First-principles data

## Ga31HoO48 (space group P1)
r2SCANh results
volume: 9.4 Å³/atom

## La3U2O10 (space group C2/m)
HSE results
calculated least direct gap: 2.59 eV
density: 8.30 g/cm³
energy above competing phases: 20 meV/atom

## ZnBa2O3 (space group C2/c), Ag at an interstitial site (Ag_i)
r2SCAN, against HSE06's band edges results
defect's donor level, below the conduction-band bottom: 1.18 eV
defect's acceptor level, above the valence-band top: 3.23 eV
defect's deepest level, from the nearer band edge: 1.18 eV

## Hf2Lu2O7 (space group C2/m), Li at an interstitial site (Li_i)
r2SCAN, against HSE06's band edges results
defect's donor level, below the conduction-band bottom: 0.45 eV
defect's deepest level, from the nearer band edge: 0.45 eV

## HfCoAs (space group Pnma), (112) surface, no spin
r²SCAN results
surface energy: 1.82 J/m2

## MgKBO3 (space group P2_13)
an optimally tuned hybrid (PBE-based) results
calculated excess of the least direct gap over the band gap, by the optimally tuned hybrid: 0.15 eV
tuned share of exact exchange at short range: 37.6 %
spread of the Wannier function that it's tuned on: 2.59 Å²

## Th4Ce3O14 (space group C2/m)
HSE results
volume: 13.9 Å³/atom

## Mn2BiO6 (space group P-31m)
r2SCAN+rVV10 results
largest atomic moment: 2.37 μB
magnetisation: 0.62 T
size of the spin polarisation at Fermi level: 26 %
lead of parallel spins over the best other order: 4 meV per magnetic atom